With rev-vdW-DF2 on r2SCAN+rVV10 geometries, we obtain for one He atom in a-SiOCN containing 11 at.% H (Si$_{40}$O$_{40}$N$_{18}$C$_{10}$H$_{14}$ cell) (at one cell's lowest site, centred 3.01 Å from the nearest atom of the undisturbed glass, closest contact He to H 3.01 Å) (remark: not checked against measurements; the glass is a bond-switching model) a solution energy E$_{sol}$ (gas-phase reference, negative = bound) of -0.06 eV.
With HSE06, we obtain for Ni at a substitutional site ($\mathrm{Ni_{Si}}$) in c-silicon a nearest-neighbour Ni–Si distance, charge state 0 of 2.22 Å, a distance of the Ni atom from the lattice site, charge 0 of 0.24 Å, a nearest-neighbour Ni–Si distance, charge state -1 of 2.22 Å and a distance of the Ni atom from the lattice site, charge -1 of 0.19 Å.
With r2SCAN ΔSCF on r2SCAN+rVV10 geometries, we obtain for a surface Ga atom (bonded to 3 O, and to O of the adsorbate; 1.1 Å below the adsorbate-free surface's top heavy atom) beside the adsorbed product of the step O-GaEt2* + H2O → O-GaEt(OH)* + C2H6 (earlier: GaEt3 binds at O-H and loses Et as C2H6) on amorphous InGaZnO$_{4}$ with 6.9 OH groups/nm² (coverage 0.86 per nm²) (remark: its lab check passed, but had no case like this; one small patch, and a learned potential made the glass; the surface is metastable, as it has a lower form; the product may have lower forms) a XPS chemical shift of Ga 2p3/2 from the substrate component of 0.82 eV, an initial-state contribution to the Ga 2p3/2 core-level shift relative to the substrate peak of 0.32 eV and a final-state component of the Ga 2p3/2 CLS (referenced to the substrate line) of 0.50 eV.
With r²SCAN, we obtain for Al segregant at the N-terminated Ir(111)/TiN(111) coincidence interface (one solute atom per 1.02 nm², matched at 16:13 surface cells, rotated by 13.9°, TiN strained by 0.8% and 0.8%) (remark: this method missed its lab check; an idealized interface, with no sites tried inside the TiN) a solute-induced change in the work of separation per solute atom in the Rice-Wang model, solute on the TiN side after fracture (negative = embrittling) of 0.63 eV and a ΔW$_{sep}$ (solute on the TiN fracture surface) of 0.10 J/m2.
With r²SCAN, we obtain for interfacial Al at coincident Cu(111)/3C-SiC($\bar{1}$$\bar{1}$$\bar{1}$) (C-terminated) (most stable site, one solute atom per 0.72 nm², matched at 13:9 surface cells, rotated by 13.9°, SiC strained by -1.4% and -1.4%) (remark: an idealized interface, with no sites tried inside the SiC) a minimum Al-C distance from the solute of 2.17 Å, a minimum Al-Cu distance from the solute of 2.45 Å, a minimum Al-Si distance from the solute of 2.68 Å, a QTAIM charge of the Al solute of 2.04 e and a Voronoi volume of the Al solute of 11.3 Å^3.
With PBEsol + non-self-consistent spin-orbit coupling on rescaled r2SCAN geometries, we obtain for iridium in #225 (remark: not checked against measurements) a ballistic conductance per cross-sectional area of the bulk crystal for [011] transport at 300 K of 1.94 ×10¹⁵ S/m².
Calculations on H interstitial in amorphous In-Zn-O (In:Zn = 1:5) (150-atom sample no. 5) with HSE06 (remark: a learned potential made the glass; not checked against measurements; the RPA puts such levels lower in energy; the trap may ionise in a larger cell) yield a CTL (+1/-1) depth from the CBM, most stable site at each charge of -0.75 eV.
Calculations on the reaction HfI4 → HfI3* + I* on pristine W(110) (1.13 nm² cell, gas at 10 Pa) with transition-state theory on optB88-vdW//r2SCAN+rVV10 (remark: r2SCAN+rVV10 missed its lab check on sticking probabilities; other bonds change too; the product can fall back, so it assumes a further step that takes 1 s) yield a log10 of net reaction events per site per second at 150 °C, disregarding competing reactions of 0.4, a log10 of net reaction events per site per second at 250 °C, disregarding competing reactions of 0.3, a log10 of net reaction events per site per second at 350 °C, disregarding competing reactions of 0.3 and a log10 of net reaction events per site per second at 450 °C, disregarding competing reactions of 0.3.
With optB88-vdW on rev-vdW-DF2 geometries, we obtain for an ordered monolayer of the thiol C12H10S (R-SH → RS* + ½ H2, R = biphenyl-4-yl) on clean copper (111) surface (remark: not checked against measurements; without the metal adatoms that real thiolates bind; a small difference, which magnifies errors) a ΔE per added molecule (3.64 → 4.55 molecules/nm², ΔE < 0 favorable) of -1.5 eV and a ΔE per added molecule (4.55 → 5.21 molecules/nm², ΔE < 0 favorable) of 1.4 eV.
Calculations on AlN (wurtzite), Mg content 6.25% and W content 2.08% of cation sites (stress-free, one quasi-random Al44Mg3WN48 cell) with HSE06 yield a static dielectric constant perpendicular to c at fixed strain of 8.07 and a static dielectric tensor component ε$_{33}$ at fixed strain of 9.89.
Calculations on the reaction Mo((CH3)3CN)2Cl2* → Mo(CH3C(CH2)(CH3)N)((CH3)3CN)Cl2* + H* on Mo(110) precovered with 6.8 N per nm² (1.75 nm² cell) with RPBE//rev-vdW-DF2 (remark: the surface itself rearranges; the layer rearranges into a higher form than its reference, and a lower one may exist; it may split as it lands; the reactant is unbound in this method, so this means little) yield an E$_{TS}$ − E$_{IS}$, with the adsorbed reactant as initial state of 1.10 eV.
With B2GP-PLYP-D3(BJ)//ωB97X-D3(BJ), we obtain for the gas-phase dissociative electron attachment e⁻ + As(OMe) → As⁻ + OCH3 (remark: not checked against measurements) a 0 K thermochemical limit for the reaction of 2.02 eV.
Calculations on the P–vacancy complex ($\mathrm{P_{Si}}$–$\mathrm{V_{N}}$) in beta-silicon nitride in #176 (in its lowest form at each charge) with r²SCAN (remark: its two charges lie on unlike sites or axes; not checked against measurements) yield a (3−/0) thermodynamic transition level above the valence band edge of 3.46 eV, a pressure derivative of the (0/-3) level position above the valence-band maximum of 26 meV/GPa and a ∂(E$_{CBM}$ − ε(0/-3))/∂P of -12 meV/GPa.
Calculations on a free-standing (-101) film of 8 cation layers cut from monoclinic (P21/c) Hf0.5Zr0.5O2 (Hf and Zr in alternate planes, with 1 × (O added as a peroxide) on each face per 35 Å² cell) with r2SCAN+rVV10 (remark: not checked against measurements) yield an average bond distance in metal layer 1 counting from the face with the higher vacuum energy of 2.085 Å, an average bond distance in metal layer 2 counting from the face with the higher vacuum energy of 2.133 Å, an average bond distance in metal layer 3 counting from the face with the higher vacuum energy of 2.136 Å, an average bond distance in metal layer 4 counting from the face with the higher vacuum energy of 2.133 Å, an average bond distance in metal layer 5 counting from the face with the higher vacuum energy of 2.133 Å and an average bond distance in metal layer 6 counting from the face with the higher vacuum energy of 2.138 Å.
With r²SCAN, we obtain for a V_O defect decorated with H and F in the vicinity of the a-SiO$_{2}$-on-a-InGaZnO$_{4}$ interface (structural model 2) (2.3 Å into the amorphous InGaZnO4 from interface 1) (remark: one site in one model; the defect moves or rebonds away from this site; an unsure charge correction; a lower structure may be missing; not checked against measurements) a binding energy (positive if bound) relative to a free H atom and a free F atom (charge +2 before and after) of 6.77 eV, a binding energy (positive if bound) relative to a free H atom and a free F atom (Fermi level at the VBM of amorphous InGaZnO4) of 6.77 eV, a binding energy (positive if bound) relative to a free H atom and a free F atom (Fermi level at mid-gap of amorphous InGaZnO4) of 6.77 eV and a binding energy (positive if bound) relative to a free H atom and a free F atom (Fermi level at the CBM of amorphous InGaZnO4) of 6.77 eV.
With RPBE, we obtain for Pt on the Si site ($\mathrm{Pt_{Si}}$) in nickel monosilicide in #62 (remark: not checked against measurements) a formation energy relative to the most stable Pt site in the extreme Ni-rich limit, where a native defect has zero formation energy of 0.23 eV, a formation energy relative to the most stable Pt site in the extreme Si-rich limit, where a native defect has zero formation energy of 3.98 eV and a formation energy above that of the most favorable Pt site, for chemical potentials at the middle of their allowed range of 2.11 eV.
Calculations on Si–N bond cleavage by HF together with H$_{3}$O⁺ in the silicon nitride cluster model Si(NH$_{2}$)$_{2}$(OH)-NH$_{2}$ in aqueous solution (3 further explicit waters, etchant at 1 mol/L, its parts already together, associative path) with ωB97M-V/SMD//B3LYP-D4 (remark: this method missed its lab check; the change with temperature is unreliable; another path, with a much lower barrier, may be taken instead; ωB97M-V's Si-N barriers are far below those from measured etch rates) yield a ΔG‡ at 80 °C (maximum rise in G from the reactants or any prior minimum) of 46.0 kJ mol⁻¹ and a log10(k$_{Eyring}$/s⁻¹) per bond at 80 °C with 1 mol/L pre-associated etchant of 6.1.
Calculations on an In atom (bonded to 5 O; 3.84 Å from the defect) at interstitial H (charge -1; as H on metal; nearest metals In at 1.9 Å, In at 2.1 Å, In at 3.6 Å, In at 3.7 Å and In at 3.8 Å) in non-crystalline In-Zn oxide of metal composition In:Zn = 2:1 with LAK on r2SCAN geometries (remark: such values missed their lab check, which had only other elements; a learned potential made the glass; usually not the lowest form at this charge) yield a quadrupole coupling constant C_Q of ¹¹⁵In of 248 MHz.
With B3LYP-D4/C-PCM, we obtain for the wet chemical oxidation of the Ga-P bond in GaP (cluster model Ga(OH)$_{2}$(H$_{2}$O)-PH$_{2}$) by aqueous H$_{2}$O$_{2}$ (3 further explicit waters, etchant at 1 mol/L, multistep oxidation) (remark: this method missed its lab check; the metal has fewer neighbors than in many solids, so may react far more easily than its film; the metal may hold too few waters; ωB97M-V's barriers on metals are below measured ones) an increase in Gibbs energy at 25 °C across the pair of points setting the barrier in ωB97M-V of 93.6 kJ mol⁻¹.
Calculations on cadmium telluride in #216 (in shear on (111) along [1-10], other stresses relaxed) with r²SCAN yield a relative volume change at 40.2% shear strain of -7.3 % and a relative volume change at 42% shear strain of -7.9 %.
With r²SCAN, we obtain for H_O in a-GaZnO (Ga:Zn = 1:5) (charge +1, with H bonded to Zn at 1.63 Å, Zn at 1.68 Å, and 2.86 Å from the nearest O) (remark: a learned potential made the glass; this method's wavenumbers just missed their lab check) a highest harmonic vibrational frequency of H of 1622 cm-1 and a q$_{Bader}$(H) of -0.40 e.
With PBE0-D3(BJ)/SMD//B3LYP-D4, we obtain for the aqueous cleavage of the Si-Si bond of SiH2(OH)-SiH2PH2 (a cluster model of phosphorus-doped silicon) by water (3 further explicit waters, in pure water, direct path with no adduct) (remark: this method missed its lab check) a ΔG‡ at 25 °C (maximum rise in G from the reactants or any prior minimum) of 102.6 kJ mol⁻¹ and a log10 k (Eyring, per bond, k in s⁻¹, 25 °C, pure water) of -5.2.
Calculations on an In atom (neighbours O at 2.07, 2.09, 2.11, 2.12 and 2.19 Å; nearest metal Zn at 3.06 Å) in amorphous In-Ga-Zn oxide (In:Ga:Zn = 5:1:6) (defect-free, quenched sample 3) with r2SCAN ΔSCF (remark: not checked against measurements; a learned potential made the glass) yield an In 3d BE shift vs. mean In BE of the defect-free film of -0.38 eV.
Calculations on a Zn atom (bonded to 4 O; 3.52 Å from the defect) at an O vacancy (charge +2; the missing O was bonded to 1 In, 1 Ga and 2 Zn; nearest metals Zn at 2.1 Å, In at 2.5 Å, Ga at 2.6 Å, Zn at 2.7 Å and Zn at 3.5 Å) in amorphous In-Ga-Zn oxide (In:Ga:Zn = 4:2:3) with LAK on r2SCAN geometries (remark: such values missed their lab check; a learned potential made the glass; includes a lasting rearrangement of the glass) yield a QCC C_Q for Zn-67 of 14.0 MHz.
Calculations on the gas-phase dissociative ionization e⁻ + MgCpH → MgCp + H⁺ + 2 e⁻ with r2SCAN-D4//ωB97X-D3(BJ) (remark: not checked against measurements) yield a 0 K thermochemical limit for the reaction of 16.50 eV.
Calculations on the reaction Si* + F* + iPrOH(g) → Si(OiPr)* + HF(g) at a top Si atom (originally bonded to 3 O and 1 F) on α-cristobalite SiO2(101) with 4.9 F per nm² (1.63 nm² cell) with rev-vdW-DF2//r2SCAN+rVV10 (remark: not checked against measurements) yield a reaction energy of the ligand's uptake of 0.16 eV.
Calculations on the reactant complex of the gas-phase protolysis Al(CH3)3 + H2O2 → Al(CH3)2(OOH) + CH4 (singlet) with ωB97X-D3(BJ) yield a ΔS(298 K, 1 bar) relative to separated reactants of -155.3 J/(mol K) and a total Hirshfeld charge of the reactant 1 fragment of -0.21 e.
Calculations on gaseous BH2(SiMe3) (name: (trimethylsilyl)borane) with ωB97X-D3(BJ) yield a zero-point vibrational energy of 3.570 eV.
Calculations on the aqueous cleavage of the Si-N bond of Si(OPO(OH)2)(OH)2-NHSiH3 (a cluster model of nitride in phosphoric acid) by OH⁻ (3 further explicit waters, etchant at 1 mol/L, associative path) with ωB97M-V/C-PCM//B3LYP-D4 (remark: this method missed its lab check; the change with temperature is unreliable; ωB97M-V's Si-N barriers are far below those from measured etch rates) yield a log10 of the Eyring rate constant per bond (s⁻¹) at 80 °C and 1 M etchant of 2.0.
With scalar-relativistic Hartree-Fock, we obtain for an isolated neutral Mn–Os atom pair (lowest electronic state found, relative to the separate atoms) (remark: not checked against measurements; lacks spin-orbit coupling, which matters here) an energy relative to the separated atoms at R = 1 Å of 139.2 eV, an energy relative to the separated atoms at R = 1.1 Å of 85.36 eV, an energy relative to the separated atoms at R = 1.2 Å of 53.42 eV, an energy relative to the separated atoms at R = 1.3 Å of 34.60 eV, an energy relative to the separated atoms at R = 1.4 Å of 23.65 eV and an energy relative to the separated atoms at R = 1.5 Å of 17.11 eV.
With HSE06 + Boltzmann transport with a constant relaxation time, we obtain for Sc$_{3}$GaC in #221 (r2SCAN structure) (remark: the same calculation in r2SCAN missed its lab check on Hall coefficients for a constant mean free path; its Fermi surface is small, so slight doping could change this greatly) an ordinary Hall coefficient for ω$_{cτ}$ ≪ 1 at 295 K (R$_{H}$ < 0 for electrons) of -169 ×10⁻¹⁰ m³/C.
Calculations on an added Ru atom in a-La$_{2}$Si$_{2}$O$_{7}$ (mean over cells' lowest sites) with HSE06 on r2SCAN geometries (remark: not checked against measurements; a learned potential made the glass) yield a (3+/4+) thermodynamic transition level above the valence band edge of 1.61 eV, a (2+/3+) thermodynamic transition level above the valence band edge of 2.31 eV, a (1+/2+) thermodynamic transition level above the valence band edge of 3.33 eV, a (0/1+) thermodynamic transition level above the valence band edge of 3.70 eV and a (1−/0) thermodynamic transition level above the valence band edge of 4.43 eV.